DFT results

crystal  space group  method  result
Co₂RhNi₂Al₅  #38  MS1  density of states within about 0.2 eV of the Fermi level 0.484 states/eV per atom
MgCuZn₂Se₄  #121  PET-OMat-S (machine-learned potential)  elastic constant C44 22.06 GPa; Poisson's ratio (Hill average) 0.368; longitudinal speed of sound in a polycrystal 3.981 km/s; transverse speed of sound in a polycrystal 1.820 km/s; elastic Debye temperature 212.6 K